We ran HSE06 on Cd3Zn2SeTe4(1 0 0) (No. 119) (4.4 Å film) and found that its mean distance to the nearest neighbour is 2.623 Å, its distance between the film's outermost nuclei is 2.997 Å and its shortest distance between two atoms is 2.376 Å.
We ran HSE06 on the (010) surface of HgZn3SSe3 (Cm) (8.0 Å film) and found that its mean distance to the nearest neighbour is 2.389 Å, its distance between the film's outermost nuclei is 6.779 Å and its shortest distance between two atoms is 2.274 Å.
We ran PBEsol on RhNi5Cu6(0 0 1) (No. 10) (6.1 Å film) and found that its mean distance to the nearest neighbour is 2.439 Å, its distance between the film's outermost nuclei is 4.170 Å and its shortest distance between two atoms is 2.409 Å.
We ran HSE06 on LuBiO4(0 1 0) (No. 15) (5.5 Å film) and found that its mean distance to the nearest neighbour is 2.017 Å, its distance between the film's outermost nuclei is 4.747 Å and its shortest distance between two atoms is 1.984 Å.
We ran PBEsol on the (110) surface of Ti2FeIr (P4/mmm) (4.2 Å film) and found that its mean distance to the nearest neighbour is 2.422 Å, its distance between the film's outermost nuclei is 2.125 Å and its shortest distance between two atoms is 2.376 Å.
When Pb5SSe3Te(1 0 0) (No. 107) (6.5 Å film) is calculated with HSE06, the mean distance to the nearest neighbour is 2.761 Å, the distance between the film's outermost nuclei is 4.634 Å and the shortest distance between two atoms is 2.491 Å.
When an isolated sheet of VSe5 (No. 63) (1 layer) is calculated with r2SCAN+D3(BJ), the mean distance to the nearest neighbour is 2.473 Å, the height between the outermost atoms is 4.810 Å, the lattice constant a is 3.568 Å and the lattice constant b is 11.98 Å.
We ran r²SCAN on Hf2TaNbO8(1 0 0) (No. 35) (10.2 Å film) and found that its mean distance to the nearest neighbour is 1.985 Å, its distance between the film's outermost nuclei is 9.421 Å and its shortest distance between two atoms is 1.856 Å.